Computed values

formula  space group  theory  net moment [μB/atom]
Sc₂Ca₇O₁₀  P1̄  DFT-r2SCAN  0.00
Ti₂BiO₄  Cc  DFT-r2SCAN  0.00